Calculated properties

Formula & Symmetry & System & Theory & Remark & Result \\
\hline
clean (110)-oriented tungsten surface & - & one impact of a neutral 75 eV Ar atom, incidence angle 0° from the normal, aiming point displaced 0.1 Å from the centre of the widest gap between the outermost atoms, closest approach of the incident line 1.57 Å to one topmost W and 1.73 Å to another, substrate temperature 0 K, at the moment of largest force on the projectile & r2SCAN molecular dynamics & one trajectory, not a mean & net force on the projectile 156.7 eV/Å; projectile–nearest W distance 1.32 Å; depth of the projectile relative to the highest host atom (positive below, negative above) 1.05 Å; projectile's kinetic energy 7.11 eV \\
interstitial hydrogen close to the interface of SiO₂ with the (11̄00) face of 4H-SiC & - & depth of 1.7 Å in amorphous SiO₂ from interface 1, 1 O neighbor(s) in charge state +1, 1 O neighbor(s) in charge state -1 & HISS & one site in one model; its rebonding leaves an atom further out short of a bond; involves a charge that breaks a bond of the interface's own; the H stays a proton, with its electrons on the stack's own atoms; the same calculation in HSE06 missed its lab check & (+1/0) charge transition level above the VBM of 4H-SiC 1.23 eV; (0/-1) charge transition level above the VBM of 4H-SiC 2.43 eV \\
W_Si point defect near the interface of SiO₂ on Si₃N₄ & - & 1.2 Å from interface 2 in a-SiO₂, coordinated by 1 N and 3 O & HSE & one site in one model & total spin magnetisation in charge state -2 0.00 μ_B; length of the shortest bond formed by the W atom, with N, charge state -2 1.721 Å; IAO-based partial atomic charge on W at total charge -2 1.49 e \\
neighbouring Nb_Mo + F_S defect pair in a free-standing 2H-MoS₂ monolayer & - & - & rev-vdW-DF2 & such values missed their lab check & (0/-1) thermodynamic transition level above the valence band edge 1.85 eV; (0/-1) thermodynamic transition level below the conduction band edge -0.12 eV; charge-state transition energy E(0/-1) on the absolute vacuum scale -4.31 eV \\
defect complex of an oxygen vacancy and an added fluorine atom near the a-Al₂O₃/a-SiO₂ heterointerface & - & distance from interface 1 into the amorphous Al₂O₃: 2.6 Å & HISS & one site in one model; includes a wider rearrangement of the stack; the same calculation in HSE06 missed its lab check & Fermi level above the amorphous Al₂O₃ VBM at which charge states +1 and -1 have equal formation energy 5.47 eV \\
clean NiAl(110) surface with an adsorbed Pd_4 cluster & - & energetically preferred 3D or upright adsorption geometry & r2SCAN+rVV10 & - & closest Pd···Pd contact within the cluster 2.60 Å; d_min to surface Al 2.40 Å; cluster charge by Bader (QTAIM) partitioning -2.36 e; total Hirshfeld spin moment of the cluster 0.0 μ_B; cluster–support adhesion energy, E_adh (gas-phase cluster fixed in the adsorbed geometry as reference, positive for binding) 8.59 eV \\
reaction Ti(CH3)2Cp2(g) + 31/3 SiH2Cl2(g) → TiSi2(s) + 25/3 SiCl2(g) + 6 C2H4(g) + 13/3 H2(g) + 4 HCl(g) & - & - & optB88-vdW//rev-vdW-DF2 & this method missed its lab check, putting depositions too far uphill & reaction energy (electronic) 15.83 eV; ΔG_rxn (200 °C, each gas at 1 bar) 7.47 eV; ΔG_rxn (300 °C, each gas at 1 bar) 5.80 eV; ΔG_rxn (400 °C, each gas at 1 bar) 4.15 eV \\
Mo₂C (molybdenum hemicarbide) & Pbcn, orthorhombic & Ca diffusing by the vacancy mechanism, substituting for Mo, with an Mo vacancy partner, cell setting a < c < b & PBEsol on r2SCAN geometries & not checked against measurements; activation energies built on it missed their lab check & E_m along [001] 3.81 eV; upper estimate of the hopping barrier for two-dimensional migration within the (010) plane 3.86 eV; upper limit on the migration energy for diffusion in all three dimensions 3.98 eV; E_saddle,max (solute hops) − E_min (solute–vacancy pair) 2.81 eV \\
amorphous oxide with a metal composition of In:Ga:Zn = 2:1:2 & - & O atom (bonded to 1 In, 1 Ga and 1 Zn; 2.99 Å from the defect) at interstitial H (charge +1; as a hydroxyl; nearest metals Zn at 2.5 Å, Zn at 2.5 Å, Ga at 2.5 Å, In at 2.7 Å and In at 3.2 Å) & r²SCAN & not checked against measurements; a learned potential made the glass; without the cell's charged background, about 0.2 eV higher per unit of positive charge; with the core hole its sign may differ & O 1s binding energy shift in the initial-state approximation, relative to the O mean in the pristine film -0.02 eV; initial-state ΔBE(O 1s) vs. the same atom without the defect 0.24 eV \\
polar orthorhombic Hf₀.₅Zr₀.₅O₂ (space group 29) with cation-site Ba at 3.12% and compensating O vacancies on 1.56% of the O sublattice & - & epitaxial constraint: polar phase (001), biaxial strain +2%, orientation of lowest energy for this phase, 1 SQS, Zr₁₆Hf₁₅BaO₆₃ & r²SCAN & not checked against measurements & energy referenced to the polar Pca21 film -15.5 meV per formula unit \\
F in-diffusion at Si-terminated NiSi₂(111) & - & F overlayer of areal density 9.8 nm⁻² (5 atoms per cell), most weakly held atom penetrating from its optimal site on the surface to its optimal site no more than 2.58 Å beneath it, remainder left adsorbed & r2SCAN+rVV10 + harmonic transition-state theory on rescaled rev-vdW-DF2 geometries and vibrations & not checked against measurements; metastable, as a structure with another adatom moved lies lower; a lower minimum on the outer side makes the barrier from there higher; the saddle leads to a state with another adatom moved & lg(k/s⁻¹) at 200 °C -15.1; lg(k/s⁻¹) at 300 °C -10.2; lg(k/s⁻¹) at 400 °C -6.9 \\
ZnF₂ bulk phase & P42/mnm & etch reaction ZnF2(s) + 2 iPrOH(g) → Zn(OiPr)2(g) + 2 HF(g) & HSE06-D3(BJ)//r2SCAN+rVV10 & only r2SCAN+rVV10 has a lab check's verdict & energy change of the overall reaction per etched atom 3.20 eV \\
amorphous InGaZnO4 with 6.9 OH per nm² & - & band of the antisymmetric Al-C stretch of CH3 bonded to Al (mixed with the skeletal bend at Al bonded to two C and two O; one mode per cell) at the reacting site after the step O-H* + AlMe3 → O-AlMe2* + CH4, 1.2 nm² cell & rev-vdW-DF2 & not checked against measurements; one small patch, and a learned potential made the glass; the product may have lower forms & out-of-plane IR intensity per cell 1.6 km/mol \\
surface reaction SiH₄* → SiH₃* + H* over IrSi(011), Si-terminated, axes b < a < c, with a preadsorbed Si density of 7.6 per nm² & - & slab area 1.57 × 10⁻¹⁴ cm² per cell & harmonic transition-state theory on rev-vdW-DF2 & this method missed its lab check on clean surfaces' barriers & decadic logarithm of the forward rate coefficient in s⁻¹ at 200 °C 9.2; decadic logarithm of the forward rate coefficient in s⁻¹ at 300 °C 9.5; decadic logarithm of the forward rate coefficient in s⁻¹ at 400 °C 9.7; log10 of the reverse rate coefficient in s⁻¹ per surface site at 300 °C, for unit coverages of the reacting species 3.3; log10 of the reactive sticking coefficient at 300 °C -1.8 \\
zinc-blende indium(III) arsenide & - & Br atom occupying an As lattice site, 1×10²⁰ cm⁻³ of defects in the +2 charge state, neglecting phonon-carrier scattering & r2SCAN + T-matrix and Boltzmann transport & this method missed its lab check on dopants that give free carriers; the defect's scattering is probably a little low; the host's gap nearly or wholly closes in this functional & drop in κ_lat at T = 300 K 47 %; extra thermal resistivity at T = 300 K 37 m K/kW \\
amorphous indium zinc oxide with an atomic In:Zn ratio of 1:1 & - & O atom (bonded to 3 In at 2.01 to 2.10 Å), defect-free, melt-quenched sample 7 & LAK on r2SCAN geometries & such values missed their lab check; a learned potential made the glass & nuclear quadrupole coupling constant C_Q of ¹⁷O 5.38 MHz \\
amorphous oxide with a metal composition of In:Ga:Zn = 4:1:1 & - & O atom (bonded to 4 In; 3.43 Å from the defect) at an O vacancy (charge +2; the missing O was bonded to 4 In; nearest metals In at 2.0 Å, In at 2.3 Å, In at 2.5 Å, In at 2.6 Å and In at 3.1 Å) & r²SCAN & such values missed their lab check; a learned potential made the glass; includes a lasting rearrangement of the glass & nuclear quadrupole coupling constant C_Q of ¹⁷O -2.84 MHz; asymmetry parameter η of the electric field gradient tensor 0.61 \\
bare (0001)-oriented titanium surface & - & N atom (in C5H14NSi; bonded to 2 C and Si, and to Ti of the surface) of reacted SiMe3(NMe2) (split into C5H14NSi (on Ti) and H (on Ti)), at a coverage of 0.84/nm² & r2SCAN ΔSCF on r2SCAN+rVV10 geometries & its lab check passed, but had no case like this; other products may be lower & BE(N 1s) relative to the Fermi edge with single-line experimental calibration 399.43 eV \\
rock-salt magnesia & - & B atom occupying a Mg lattice site, charge state -1, C_4v symmetry & r²SCAN & - & d(B–O) at the defect 1.350 Å; net spin magnetic moment 0 μ_B \\
α-cristobalite SiO₂(101) with a single-silanol density of 4.9 nm⁻² & - & band of the bend of OH bonded to Si (mixed with the motion of the slab's own bonds; Si-O stretch of OH bonded to Si; the lower in wavenumber of 2 such; 2 modes per cell) at the reacting site before the step O-HfCl3* + HCOOH → O-HfCl2(O2CH)* + HCl (earlier: HfCl4 binds at O-H and loses Cl as HCl), computational cell 1.6 nm² in area & rev-vdW-DF2 & not checked against measurements; less sure, as it couples to atoms that were held & out-of-plane IR intensity per cell 100 km/mol \\
bare rutile SnO2(110) & - & ordered monolayer of the phosphonic acid C12H11O3P (R-PO(OH)2 → RPO3H* + H*, R = biphenyl-4-yl, H* on a surface anion), 3.11 molecules per nm², 2 per cell & rev-vdW-DF2 & this kind of calculation missed its lab check; sensitive to the slab's thickness; such changes were mostly too negative; a proton has passed between the heads, so the equation gives their average form & work function change upon coating (vacuum level shift, no band bending) -1.85 eV \\
Ruddlesden-Popper-type Sr₅Ti₄O₁₃ with calcium substituting for 1 of the strontium atoms in 2 formula units & - & stress-free P1 structure & DD-PBE0 on r2SCAN+rVV10 geometries & not checked against measurements & computed electronic band gap 3.38 eV \\
o-hafnium dioxide & Pca2₁, orthorhombic & Y–F complex (Y_{Hf}–F_{O}), charge +1, spin 1/2, on the O site with 3 Hf at a mean 2.10 Å, about C1 symmetry, nucleus: Y with 6 O at 2.19 to 2.36 Å and 1 F at 2.20 Å, part of the defect, 2.36 Å from the atom with the most spin & PBEsol on HSE06 geometries & the electron may be partly the host's own & atomic spin population (Voronoi partitioning) -0.002 electrons \\
zircon-type ZrSiO₄ & - & vacancy–F complex (Va_{Zr}–F_{O}), charge -3, atom: Si with 3 O at 1.60 Å and 1 F at 1.62 Å, 1.6 Å from the defect & r²SCAN & - & Si Bader charge q (ground state) 3.19 e; shift in the QTAIM atomic charge of Si from its value in the defect-free crystal 0.00 e \\
amorphous In-Ga-Zn oxide (In:Ga:Zn = 5:1:6) & - & In atom (bonded to 5 O; to 6 O without the defect; 2.47 Å from the defect) at an O vacancy holding one H (charge +1; as H on metal; the missing O was bonded to 2 In and 2 Zn; nearest metals Zn at 1.7 Å, In at 2.0 Å, In at 2.6 Å, Zn at 2.8 Å and Zn at 3.0 Å) & HSE06 on r2SCAN geometries & such values missed their lab check, which had only other elements; a learned potential made the glass & QCC C_Q for In-115 231 MHz \\
Ir_2/H:Ge(100)-(2×1), each dimer atom singly H-capped & - & energetically lowest form found, including reactive binding to the surface & rev-vdW-DF2 & the same calculation in r2SCAN+rVV10 missed its lab check; it reacts with the surface, and a lower structure may well be missing & energy gain per atom on clustering of isolated adatoms (positive if clustering is favorable) 0.37 eV; energy per metal atom referenced to the bulk phase of the metal 1.10 eV \\
zero-bias junction of w-Al₀.₆₇Sc₀.₃₃N(0001) with Si-terminated NiSi₂(111) on both sides & - & 8 cation planes thick, ordered alloy with zigzag chains of the rarer cation, fluorite-type NiSi2 strained to fit the film, abrupt single-domain model, polarized from bottom to top, with one N vacancy in the outermost layer at the top interface, one per 83 Å², neutral cell, planes counted from the interface that the polarization points away from & r2SCAN+rVV10 & not checked against measurements & DOS(E_F) of cation plane 7 0.0088 per eV per cation; DOS(E_F) of cation plane 8 0.045 per eV per cation \\
ferroelectric lithium metatantalate & - & Cd atom occupying a Li lattice site & r²SCAN & - & no. of unpaired e⁻ (charge +1) 0.0; no. of unpaired e⁻ (charge 0) 1 \\
fluorinated α-Al₂O₃(0001), θ(F) = 15.3 nm⁻² & - & ligand transfer F* + In(CH3)3 → CH3* + InF(CH3)2, which hands CH3 to a top Al atom (originally bonded to 3 O and 3 F), periodic surface cell, 1.37 nm² in area & r2SCAN+rVV10 & not checked against measurements & adsorption energy of the reactant in the initial state, negative when bound -0.45 eV; reaction energy at infinite separation of both reactants and products 1.64 eV; ΔE from separated reactants to adsorbed products, prior to desorption 0.29 eV; E_des(product) 1.35 eV \\
polar orthorhombic Hf₀.₅Zr₀.₅O₂ (space group 29) with cation-site Zn at 3.12% and compensating O vacancies on 1.56% of the O sublattice & - & (111) thin film under +2% epitaxial strain, equal biaxial, one Zr₁₆Hf₁₅ZnO₆₃ SQS supercell, single-domain, Cartesian 1 along the longest lattice vector of the polar cell, 3 along +P with fluorite as the zero of polarization & GGA-PBEsol & not checked against measurements & d33,f along the film normal 0.33 pm/V \\
La-doped polar orthorhombic (Pca2_1) Hf₀.₅Zr₀.₅O₂ with La on 6.25% of cation sites, compensating vacancies on 1.56% and uncompensated vacancies on 1.56% of the O sites & - & σ = 0, Hf₁₅Zr₁₅La₂O₆₂ SQS (one configuration), homogeneous P reversal through P4_2/nmc & r2SCAN+rVV10 & not checked against measurements; an electronic state is unsure & energy barrier to polarisation reversal, ΔE_b 66.2 meV per formula unit; energy of the polarization-reversed state with respect to the starting state, for a fixed dopant arrangement 51.2 meV per formula unit \\
Mo (molybdenum) & Im3̄m, cubic & ordered substitutional alloy with Se occupying 1/16 of the Mo sites, charge-neutral Mo₁₅Se cell with Pm-3m symmetry & r²SCAN & good to about 1 Å³ & volume change per Se atom relative to the pure host -0.4 Å^3 \\